F-43m InAs with [Sb_As] = 1.1×10²¹ cm⁻³ (6.25% of As sites), periodically repeated neutral impurities, r2SCAN+rVV10 lattice of the pure host by r2SCAN (remark: not checked against measurements) => mean linear lattice strain if the cell were freed 0.450 %, linear lattice strain per dopant density 4.05 Å³, calculated change in the band gap from the dopants' lattice strain alone -0.074 eV
Pb-substituted 3C-SiC (F-43m) at a doping level of 3.0×10²¹ atoms/cm³ (6.25% of Si lattice positions), periodic array of neutral dopants, at the undoped r2SCAN lattice by r2SCAN (remark: not checked against measurements) => mean linear lattice strain if the cell were freed 1.279 %, linear lattice strain per dopant density 4.23 Å³, calculated change in the band gap from the dopants' lattice strain alone 0.025 eV